{"formula": "N/Ti-terminated TiN(100) with adsorbed C₆H₆", "xc": "detailed balance with unit sticking on r2SCAN+rVV10//rev-vdW-DF2", "remark": "the same calculation in rev-vdW-DF2 missed its lab check on binding energies", "log₁₀ of the desorption rate coefficient in s⁻¹ at 200 °C": 7.6, "log₁₀ of the desorption rate coefficient in s⁻¹ at 300 °C": 8.9, "log₁₀ of the desorption rate coefficient in s⁻¹ at 400 °C": 9.7}
{"formula": "initially bare amorphous Al2O3, after replacing 2.7 O per nm² by 2 F each", "case": "reaction O(surface) + 2 HF(g) → 2 F(surface) + H2O(g), 1.11 nm² cell", "xc": "rev-vdW-DF2//r2SCAN+rVV10", "remark": "not checked against measurements; a rebuilt layer, which a real surface needn't reach; one patch of a glass that a learned potential made; the slab may be too thin", "mean ΔE_rxn from zero up to this coverage [eV]": -2.37, "mean differential reaction energy over the coverage step from 0.9 per nm² to this coverage [eV]": -2.10}
{"formula": "bulk MgCl2", "sg": "R-3m", "case": "etch reaction MgCl2(s) + 2 CH3CN(g) → MgCl2(CH3CN)2(g)", "xc": "HSE06-D3(BJ)//r2SCAN+rVV10", "remark": "only r2SCAN+rVV10 has a lab check's verdict", "overall reaction energy, normalised to the number of atoms removed [eV]": 0.87}
{"formula": "11 atomic layers of Ta-terminated rocksalt TaN(111) between CsCl-type RuAl(110) leads", "case": "layers given from bottom to top, coincidence supercell of 8:12:8 surface cells, strain ≤ 3%, close-packed directions rotated by 7° then 7° from one crystal to the next", "xc": "r2SCAN", "remark": "this method missed its lab check; an idealized interface; a layer is distorted or partly rebuilt; it has moments that may be an artifact", "Wad between TaN and the overlying RuAl [J/m2]": 5.21}
{"formula": "perovskite BaTiO3 with 1 Sc for Ti and 1 Ta for Ti in 8 formula units", "case": "lowest arrangement found, stress-free, space group Cm", "xc": "r2SCAN+rVV10", "remark": "not checked against measurements", "average Sc bond length [Å]": 2.104, "d_min of Sc bonds [Å]": 2.095, "effective number of nearest neighbors around Sc": 6, "max. Sc displacement from ideal site [Å]": 0.05, "max. O displacement from ideal site [Å]": 0.11}
{"formula": "nickel monosilicide", "sg": "#62", "case": "freestanding 0.84 nm (001) film, 12-atomic-layer slab, both surfaces Si-terminated, unrelaxed spacing of 0.59 Å to the subsurface Ni layer, T = 300 K, transport along [010]", "xc": "PBEsol on rescaled r2SCAN geometries", "remark": "not checked against measurements; a slightly lower magnetic state may exist", "ballistic conductance normalised to width [G₀/nm]": 6.83, "ballistic conductance per unit area [×10¹⁵ S/m²]": 0.635, "ballistic conductance per unit area relative to bulk": 1.10, "(σ/τ)/(σ/τ)_bulk at equal constant τ": 0.816}
{"formula": "antipolar orthorhombic (Pbca) Hf0.5Zr0.5O2 with Si on 6.25% of the cation sites", "case": "clamped to the polar phase's (111) plane at +1% biaxial strain, in its own lowest orientation, one quasi-random Hf15Zr15Si2O64 cell", "xc": "PBEsol", "remark": "not checked against measurements", "shortest pseudocubic lattice parameter [Å]": 5.034, "middle pseudocubic lattice parameter [Å]": 5.070, "longest pseudocubic axis [Å]": 5.231}
{"formula": "aqueous-phase conversion of H₃PO₄ and Ta(O)(OH)₂(NHTa(O)(OH)₂) to Ta(O)(OH)₂(OP(O)(OH)₂) and Ta(O)(OH)₂(NH₂)", "case": "purely implicit solvation in pure water, undissociated molecules at 1 M", "xc": "ωB97M-V/C-PCM//B3LYP-D4", "remark": "checked against only a few measurements", "reaction free energy at 25 °C [kJ/mol]": -26.7}
{"formula": "Zr-O bond breaking by HF(aq) plus H₃O⁺(aq) in ZrO₂ modeled as a ZrF₃-OZr(OH)₃ cluster", "case": "3 extra explicit H2O, [preassociated etchant] = 1 M, via initial coordination of the entering group to the metal", "xc": "LC-ωPBE-D3(BJ)/SMD//B3LYP-D4", "remark": "this method missed its lab check; includes the metal's uptake of water; the metal may hold too few waters; forms with a further bridge, which can be much lower, were left out", "G_rel of the product complex (25 °C, reference: infinitely separated reactants) [kJ/mol]": -163.5}
{"formula": "Ti(CH3CH(CH2)CH3)(CH3)Cl2 adsorbed on Al-terminated γ-TiAl(110)", "xc": "rev-vdW-DF2", "smallest bond length between Ti of the adsorbate and Al of the surface [Å]": 2.72, "shortest Ti(adsorbate)–Ti(surface) bond length [Å]": 2.72, "smallest bond length between C of the adsorbate and Al of the surface [Å]": 2.16, "smallest bond length between Cl of the adsorbate and Al of the surface [Å]": 2.34, "longest Ti-C bond length in the adsorbate [Å]": 2.40, "longest intra-adsorbate C-C bond length [Å]": 1.55}
{"formula": "protolytic elimination of HF from MoOF₄ + HI to form MoOF₃I in the gas phase", "xc": "transition-state theory with Eckart tunneling on r2SCAN-D4//ωB97X-D3(BJ)", "remark": "the same calculation in ωB97M-V missed its lab check on rates; part of the path wasn't followed, so the barrier may be higher", "log10(k∞/cm³ molecule⁻¹ s⁻¹) at 100 °C": -20.0, "log10(k∞/cm³ molecule⁻¹ s⁻¹) at 200 °C": -18.6, "log10(k∞/cm³ molecule⁻¹ s⁻¹) at 300 °C": -17.6, "log10(k∞/cm³ molecule⁻¹ s⁻¹) at 400 °C": -16.8}
{"formula": "GaN (wurtzite), La content 25% of cation sites", "case": "stress-free, Ga₃₆La₁₂N₄₈ SQS supercell, one configuration", "xc": "HSE06", "remark": "not checked against measurements", "open-circuit longitudinal sound velocity along the c axis [km s⁻¹]": 6.41}
{"formula": "Si(100) (2×1) reconstructed surface with every dimer atom capped by one H", "case": "reaction Si-H* + Ru(PhEt)(Et-chd) → Si-Ru(Et-chd)(PhEt·H)* (Ru(PhEt)(Et-chd) = (1-ethyl-1,4-cyclohexadiene)(ethylbenzene)ruthenium), 1.18 nm² supercell", "xc": "r2SCAN+rVV10", "remark": "not checked against measurements; the path runs on past a lower product", "energy change of reaction from isolated reactants to adsorbed products [eV]": 0.16}
{"formula": "amorphous InGaZnO4 of low density (4.75 g/cm³)", "case": "Zn atom (bonded to 4 O; 2.75 Å from the defect) at an O vacancy holding one H (charge -1; as H on metal; the missing O was bonded to 1 In and 2 Ga; nearest metals Ga at 1.6 Å, Ga at 1.8 Å, In at 2.3 Å, Zn at 3.2 Å and Zn at 3.2 Å)", "xc": "HSE06 on r2SCAN geometries", "remark": "such values missed their lab check; a learned potential made the glass; metals trap two of the electrons, and in HSE06 such forms are almost never as stable as charge +1", "electric quadrupole interaction constant C_Q(⁶⁷Zn) [MHz]": 22.7}
{"formula": "hydroxylated monoclinic HfO₂ (-111) slab, 2.3 terminal OH and 2.3 bridging OH per nm², 1.5 OH per nm² replaced by Cl", "case": "1.31 nm² surface cell", "xc": "rev-vdW-DF2//r2SCAN+rVV10", "vacuum level shift relative to the unmodified surface, referenced to the electrostatic potential deep in the slab [eV]": 0.09}
{"formula": "beryllium", "sg": "#194", "case": "γ-line for a rigid shift of 1/3[-1-123] on the (11-22) plane", "xc": "r2SCAN", "remark": "not checked against measurements", "γ_usf, relaxed parallel as well as perpendicular to the slip plane [mJ/m²]": 1932, "normalized displacement at the GSFE curve maximum, with sideways relaxation also allowed": 0.71}
{"formula": "an isolated pair of neutral Si and Ta atoms", "case": "lowest electronic state found, relative to the separate atoms", "xc": "scalar-relativistic MP2", "remark": "not checked against measurements; lacks spin-orbit coupling, which matters here", "V(r = 0.9 Å) [eV]": 185.1, "V(r = 1 Å) [eV]": 117.6, "V(r = 1.1 Å) [eV]": 74.10, "V(r = 1.2 Å) [eV]": 46.83, "V(r = 1.3 Å) [eV]": 29.76, "V(r = 1.5 Å) [eV]": 11.33}
{"formula": "substrate-free Hf₀.₅Zr₀.₅O₂ film with a thickness of 5 cation layers, cut parallel to the (111) plane of the polar Pca21 crystal", "case": "4 H₂O adsorbed for every 45 Å² of each face, alternately stacked Hf and Zr planes, polar direction parallel to c", "xc": "r2SCAN+rVV10", "remark": "not checked against measurements; includes the effect of the field from its faces' net charge", "excess stress per surface in the direction of the 7.14 Å cell edge (positive values tensile) [N/m]": -0.93, "half the slab's total excess 2D stress perpendicular to the 7.14 Å lattice vector (tensile positive) [N/m]": -0.42, "magnitude of the excess shear stress per face along the 7.14 Å cell edge [N/m]": 0.34}
{"formula": "Si–F cleavage through HF-assisted water attack on Si(OH)F₂-F in aqueous solution", "case": "1 M etchant, 3 more waters treated explicitly, associative channel", "xc": "LC-ωPBE-D3(BJ)/SMD//B3LYP-D4", "remark": "this method missed its lab check; in ωB97M-V/SMD it lies below a neighboring minimum, so is no barrier from that side", "activation free energy from the separated reactants to the first transition state (Si–O bond formation) at 25 °C [kJ/mol]": 34.6, "ΔG of TS2 vs. separated reactants (H transfer, 25 °C) [kJ/mol]": 8.2}
{"formula": "monoclinic ZrO₂(001)/amorphous SiO₂ stack", "case": "Zr atom (bonded to 6 O at 1.91 to 2.22 Å; 1.7 Å into the monoclinic ZrO2 from the interface) in a stack", "xc": "HSE06 ΔSCF", "remark": "atoms' shifts narrowly missed their lab check; one small model of the interface", "Zr 3d core-level shift (CLS) referenced to the mean binding energy within the m-ZrO₂ layer [eV]": -0.30}
{"formula": "the gas-phase silylation Zn(CH3)2 + SiH4 → Zn(SiH3)(CH3) + CH4", "xc": "transition-state theory with Eckart tunneling on CCSD(T)//ωB97X-D3(BJ)", "remark": "not checked against measurements; its basis overbinds saddles with such heavy atoms, so the barrier is probably too low", "log10(k∞/cm³ molecule⁻¹ s⁻¹) at 100 °C": -36.7, "log10(k∞/cm³ molecule⁻¹ s⁻¹) at 200 °C": -31.6, "log10(k∞/cm³ molecule⁻¹ s⁻¹) at 300 °C": -28.1, "log10(k∞/cm³ molecule⁻¹ s⁻¹) at 400 °C": -25.6}
{"formula": "W in place of one Ru atom in the top plane of the Ru(10-10) surface", "xc": "rev-vdW-DF2", "W z-coordinate relative to the top atoms of the clean slab (positive towards vacuum) [Å]": 0.02, "Δr(W) relative to the lattice site [Å]": 0.02, "shortest d(W–Ru) [Å]": 2.61, "atoms-in-molecules (AIM) charge of tungsten [e]": 0.63, "maximum relaxation distance of any host atom [Å]": 0.05}
{"formula": "dissociation of an isolated WCl₅(AsH₃) molecule into WCl₄(AsH₃) and Cl⁻ upon capture of a free electron", "xc": "B2GP-PLYP-D3(BJ)//ωB97X-D3(BJ)", "remark": "not checked against measurements", "thermodynamic energy threshold E_thr at 0 K [eV]": -0.74}
{"formula": "a-InGaZnO (In:Ga:Zn = 1:1:4)", "case": "O atom (neighbours Zn at 1.92 Å (which has 3 O), Zn at 1.98 Å (4 O), Zn at 2.02 Å (4 O), In at 2.20 Å (6 O); 3.52 Å from the defect) at an O vacancy (charge +1; the missing O was bonded to 4 Zn; nearest metals Zn at 2.0 Å, Zn at 2.1 Å, Zn at 2.2 Å, Zn at 3.2 Å and Zn at 3.3 Å)", "xc": "r2SCAN", "remark": "a learned potential made the glass; this form is never the stable one in HSE06", "local s spin magnetization inside the PAW sphere [electrons]": 0.003, "p-orbital spin population in the atom's PAW sphere [electrons]": 0.027}